Simulation summary

C(111) (diamond type)/Ca(001) interface / r2SCAN+rVV10 with HSE06 band edges / electron barrier: 3.54 eV
SrO(100) (Fm-3m)/BeTe(100) (F-43m) interface / r2SCAN+rVV10 with HSE06 band edges / valence offset (film less substrate): -2.99 eV / conduction offset (film less substrate): -0.60 eV
film of LaScO3(100) (Pnma) on IrO2(100) (P42/mnm) / r2SCAN+rVV10 (remark: this method missed its lab check) / static permittivity of the film's bulk crystal along the normal: 28.2 / electronic permittivity of the film's bulk crystal along the normal: 4.65
film of CoGe(100) (C2/m) on HfSe2(0001) (P-3m1) / r2SCAN+rVV10 / shortest distance across: 2.43 Å / interface dipole: -0.30 eV
Fm-3m BaSe(100) on C2/c GdNbO4(110) / r2SCAN+rVV10 with HSE06 band edges (remark: 4f levels left out) / valence offset (film less substrate): 2.08 eV / conduction offset (film less substrate): -0.44 eV
Pmmn RuB2(100) on C2/m CuNbO3(021) / r2SCAN+rVV10 (remark: this method failed a lab check: work of separation) / work of separation: 1.64 J/m²
Sr0.5Ba0.5ZrO3/PbSn0.75Hf0.25O3 interface, strained to BaSnO3 (001) / a dielectric-dependent hybrid + spin-orbit coupling (remark: this method failed a lab check: barrier for electrons) / electron barrier from the first layer into the second: -1.258 eV
film of ScSe(100) (Fm-3m) on FePt(001) (P4/mmm) / r2SCAN+rVV10 / work of separation: 2.77 J/m² / shortest distance across: 2.78 Å / contact potential: -2.14 eV